Calculated properties

Ta4Ni [#87]; r2SCAN+rVV10; volume: 16.5 Å³ per atom
Ba2ZnBi2 [#72]; GGA-PBEsol; formation energy: -0.77 eV per atom